When HfW2TiO8 (001) in Immm, #71 (6.9 Å slab) is calculated with PBEsol+DMFT, the maximum long-time d-shell magnetic moment in the paramagnetic phase is 0.227 μ_B, the highest instantaneous on-site magnetic moment of the d electrons is 1.261 μ_B and the quasiparticle mass enhancement 1/Z is 1.192.
When a neutral silicon-site vacancy in Na2MnSiSe4 in P-4, #81 (32 atoms/cell) is calculated with PBEsol+DMFT, the maximum long-time d-shell magnetic moment in the paramagnetic phase is 4.267 μ_B and the highest instantaneous on-site magnetic moment of the d electrons is 4.356 μ_B.
When N substituting for O (site 3 of 5) in alpha-NiMoO4 in C2/m (6.25% N) is calculated with PBEsol+DMFT, the maximum long-time d-shell magnetic moment in the paramagnetic phase is 1.823 μ_B and the highest instantaneous on-site magnetic moment of the d electrons is 1.881 μ_B.
When HfZr2TiN2 in Amm2, #38 is calculated with PBEsol+DMFT, the maximum long-time d-shell magnetic moment in the paramagnetic phase is 0.072 μ_B, the highest instantaneous on-site magnetic moment of the d electrons is 1.503 μ_B and the quasiparticle mass enhancement 1/Z is 1.055.
When a neutral Cr vacancy (site 3 of 3) in CrHfCN in P3m1 (48-atom cell) is calculated with PBEsol+DMFT, the maximum long-time d-shell magnetic moment in the paramagnetic phase is 2.627 μ_B and the highest instantaneous on-site magnetic moment of the d electrons is 2.981 μ_B.
We ran PBEsol+DMFT on Cr substituting for Ti (site 4 of 5) in Hf2ZrTi5N8 in R3m (20% Cr) and found that its maximum long-time d-shell magnetic moment in the paramagnetic phase is 1.788 μ_B and its highest instantaneous on-site magnetic moment of the d electrons is 2.370 μ_B.
We ran PBEsol+DMFT on BaCoO2 in P3121 and found that its maximum long-time d-shell magnetic moment in the paramagnetic phase is 2.824 μ_B and its highest instantaneous on-site magnetic moment of the d electrons is 2.858 μ_B.
When LaMnRuP2 (100) in I-4m2, #119 (10.0 Å slab) is calculated with PBEsol+DMFT, the maximum long-time d-shell magnetic moment in the paramagnetic phase is 2.501 μ_B and the highest instantaneous on-site magnetic moment of the d electrons is 2.892 μ_B.
When Fe2PtAl3 in P4/mmm, #123 is calculated with PBEsol+DMFT, the maximum long-time d-shell magnetic moment in the paramagnetic phase is 0.336 μ_B, the highest instantaneous on-site magnetic moment of the d electrons is 1.636 μ_B and the quasiparticle mass enhancement 1/Z is 1.443.
We ran PBEsol+DMFT on Zn substituting for Rh in MnRhCoGe in F-43m (1 in 8) and found that its maximum long-time d-shell magnetic moment in the paramagnetic phase is 3.626 μ_B and its highest instantaneous on-site magnetic moment of the d electrons is 3.769 μ_B.
We ran PBEsol+DMFT on Fe5Ni6Cu in Cmmm, #65 and found that its maximum long-time d-shell magnetic moment in the paramagnetic phase is 2.255 μ_B and its highest instantaneous on-site magnetic moment of the d electrons is 2.584 μ_B.
When Pt7Ni5 in P2/m, #10 is calculated with PBEsol+DMFT, the maximum long-time d-shell magnetic moment in the paramagnetic phase is 0.393 μ_B and the highest instantaneous on-site magnetic moment of the d electrons is 1.071 μ_B.
We ran PBEsol+DMFT on HCoOCl in P6_3mc, #186 and found that its maximum long-time d-shell magnetic moment in the paramagnetic phase is 2.889 μ_B and its highest instantaneous on-site magnetic moment of the d electrons is 2.908 μ_B.
When Ag3MnF7 in Cm, #8 is calculated with PBEsol+DMFT, the maximum long-time d-shell magnetic moment in the paramagnetic phase is 2.954 μ_B and the highest instantaneous on-site magnetic moment of the d electrons is 3.068 μ_B.
When the (100) surface of Ni6SnTe2 in I4mm (3.7 Å film) is calculated with PBEsol+DMFT, the maximum long-time d-shell magnetic moment in the paramagnetic phase is 0.509 μ_B, the highest instantaneous on-site magnetic moment of the d electrons is 1.023 μ_B and the quasiparticle mass enhancement 1/Z is 1.973.
We ran PBEsol+DMFT on MgFeRh4Al2 in P4/mmm, #123 and found that its maximum long-time d-shell magnetic moment in the paramagnetic phase is 2.982 μ_B and its highest instantaneous on-site magnetic moment of the d electrons is 3.117 μ_B.
When RbFeO6I (11-20) in P312, #149 (5.0 Å slab) is calculated with PBEsol+DMFT, the maximum long-time d-shell magnetic moment in the paramagnetic phase is 3.736 μ_B and the highest instantaneous on-site magnetic moment of the d electrons is 3.861 μ_B.
We ran PBEsol+DMFT on MnS in Cmc2_1, #36 and found that its maximum long-time d-shell magnetic moment in the paramagnetic phase is 4.713 μ_B and its highest instantaneous on-site magnetic moment of the d electrons is 4.743 μ_B.
We ran PBEsol+DMFT on TiTaNb in I4mm, #107 and found that its maximum long-time d-shell magnetic moment in the paramagnetic phase is 0.263 μ_B, its highest instantaneous on-site magnetic moment of the d electrons is 1.753 μ_B and its quasiparticle mass enhancement 1/Z is 1.131.
We ran PBEsol+DMFT on Ti2Al3 in Fmmm, #69 and found that its maximum long-time d-shell magnetic moment in the paramagnetic phase is 0.207 μ_B, its highest instantaneous on-site magnetic moment of the d electrons is 1.644 μ_B and its quasiparticle mass enhancement 1/Z is 1.194.
We ran PBEsol+DMFT on In2MnHfTiS6 in C2, #5 and found that its maximum long-time d-shell magnetic moment in the paramagnetic phase is 4.682 μ_B and its highest instantaneous on-site magnetic moment of the d electrons is 4.716 μ_B.
We ran PBEsol+DMFT on MgVN2 in R-3m, #166 and found that its maximum long-time d-shell magnetic moment in the paramagnetic phase is 0.380 μ_B, its highest instantaneous on-site magnetic moment of the d electrons is 1.661 μ_B and its quasiparticle mass enhancement 1/Z is 1.454.
When PdNi2Sn4 (001) in C2/m, #12 (5.1 Å slab) is calculated with PBEsol+DMFT, the maximum long-time d-shell magnetic moment in the paramagnetic phase is 0.069 μ_B, the highest instantaneous on-site magnetic moment of the d electrons is 0.953 μ_B and the quasiparticle mass enhancement 1/Z is 1.143.
When Co substituting for Ni in MgScNi4 in F-43m (1 in 16) is calculated with PBEsol+DMFT, the maximum long-time d-shell magnetic moment in the paramagnetic phase is 0.610 μ_B and the highest instantaneous on-site magnetic moment of the d electrons is 1.511 μ_B.